Calculated properties

| compound | space group | theory | remark | computed band gap [eV] |
|---|---|---|---|---|
| As7Ga8P | F-43m | GW (G0W0@r2SCAN) | - | 1.61 |
| intermetallic V2CrGa | P4_2/mmc | HSE | - | 0.00 |
| Ca4N2Te | Cmcm | HSE | - | 1.56 |
| potassium calcium actinium telluride KCa2AcTe4 | P2/m | HSE | - | 1.69 |
| AlNa3O12S3 | R-3 | HSE | - | 7.71 |
| NbSi | Pnma | r²SCAN | - | 0.00 |
| erbium thulium silver sulfide ErTmAg2S4 | P2/m | HSE | 4f levels left out | 3.03 |
| bismuth titanium ruthenium oxide Bi6Ti3RuO18 | P1 | HSE | - | 0.54 |